[r2SCAN+rVV10] IrO2(100)–CuAu(101) interface: work of separation = 2.17 J/m², work of adhesion (at most twice the metal's surface energy) = 2.17 J/m², spacing = 1.69 Å